First-principles data

When Ga3AlSb2As2 (Amm2) is calculated with PBEsol, the V/N is 25.8 Å^3/atom.
We ran SCAN on In3LaY2Ga3 (Amm2) and found that its N(E) within ~0.4 eV of EF is 0.532 states/eV per atom.
When rhenium on the magnesium site (Re_Mg) in wolframite-type MgMoO4 (substitution level 1/4) is calculated with PBEsol (remark: doubtful: two programs disagree under PBEsol), the substitution energy is 5.29 eV.
When the (100) face of AgCl (P4_2/mnm) (3.5 Å thick film) is calculated with LDA, the conduction band minimum below the vacuum level is 4.22 eV. When AgCl (Fm-3m) is measured, the electron affinity is 3 eV.
When Pb substituting for Ga (site 2 of 2) in BaGa4O7 (Pmn21) (1 in 16) is calculated with PBEsol, the substitution energy is 3.55 eV.
When the (110) surface of Pb2Ti3O8 (C2/m) (10.6 Å film) is calculated with PBEsol, the specific surface energy is 0.56 J/m².
When a neutral scandium interstitial (Sc_i) in YScN2 (C2/m) (32-atom host supercell) is calculated with r2SCAN, the calculated largest eigenvalue gap in the neighborhood of the Fermi level is 0.946 eV and the calculated energy gap between occupied and unoccupied states is 0.000 eV.
When the (100) face of NiSeO3 (Pnma) (5.8 Å thick film) is calculated with HSE06 (remark: not the ground state), the E_vac − E_VBM is 7.68 eV.
When the (010) surface of In3NAsSb (Cm) (8.2 Å film) is calculated with HSE06 (remark: doubtful: it includes the strain energy of another functional's geometry), the specific surface energy is 0.38 J/m².
We ran r2SCAN on a neutral carbon interstitial defect (C_i) in Ga5AlSn (P4/mmm) (28-atom supercell, referenced to the pure elements) (remark: doubtful) and found that its formation enthalpy is 4.89 eV.
When a two-dimensional structure of CdSn2S3 (Imm2) (1 layer thick) is calculated with mBEEF, the conduction band minimum below the vacuum level is 3.44 eV.
We ran HSE06 on the (100) face of ordered Hf0.5Zr0.5TiAs (I4mm) (3.7 Å thick film) and found that its N(E) within ~0.2 eV of EF is 0.921 states/eV per atom.
When the (11-20) surface of ZnAlPS (R3m) (17.2 Å film) is calculated with HISS, the conduction band minimum below the vacuum level is 3.63 eV.
We ran r2SCAN on a neutral Pd vacancy (next to 2 Al, 6 Pd and 4 Sc) in Sc2Pd5Al (Pbam) (32-atom cell) and found that its mean outward relaxation of the nearest neighbours around the defect is -0.016 Å and its largest displacement magnitude among host-lattice atoms is 0.116 Å.
When the (110) surface of GaAlNP (Pmc21) (12.1 Å film) is calculated with r2SCAN, the specific surface energy is 0.77 J/m².
When Fe2Co5Ge (Pbam) is calculated with r2SCAN, the N(E) within ~0.4 eV of EF is 0.623 states/eV per atom, the spin polarization P close to the Fermi level is -49.27 % and the largest atomic spin magnetic moment is 3.041 μ_B.
We ran HSE06 on the (001) face of LiMnF4 (P2_1/c) (13.1 Å thick film) and found that its ⟨dNN⟩ is 1.854 Å, its film thickness t from the outermost nuclear positions is 11.94 Å and its shortest interatomic distance d_min is 1.798 Å.
When a neutral hydrogen interstitial defect (H_i) in RbScS2O8 (P-3) (36-atom host supercell) is calculated with PBEsol+SOC (remark: doubtful: differences from other cells or methods may come from unequal k-meshes, smearings or other settings), the largest atomic spin magnetic moment is 0.369 μ_B.
We ran rVV10 on a two-dimensional structure of GeAsSe (C2/m) (thickness of 2 layers) and found that its calculated smallest direct gap is 0.312 eV.
We ran vdW-DF2 on the (100) face of LaPt2ZnSi (P4/nmm) (8.4 Å thick film) (remark: doubtful: it includes the strain energy of another functional's geometry) and found that its specific surface energy is 0.78 J/m².
When the (100) face of Sr3BiS4 (I4/mmm) (6.0 Å thick film) is calculated with PBEsol, the calculated band gap is 0.00 eV.
We ran r2SCAN on indium on the magnesium site (In_Mg) in MgAl2O4 spinel (substitution level 1/8) and found that its lattice parameter along the a axis is 8.140 Å, its mean dopant-site bond length (CN = 4) is 2.105 Å and its volume change per atom is 2.070 %.
We ran r²SCAN+rVV10 on MgMn2Cl6 (C2/m) (remark: not the ground state) and found that its magnetic moment is 1.11 Bohr magnetons per atom.
We ran EV93 on a neutral gallium antisite on the antimony site (Ga_Sb) (site 1 of 5) in Ga3Al3AsSb5 (P3m1) (36-atom host supercell) (remark: doubtful: the moment doesn't fit the electron count, so bands are partly filled on this k-mesh) and found that its calculated energy gap between occupied and unoccupied states is 0.000 eV.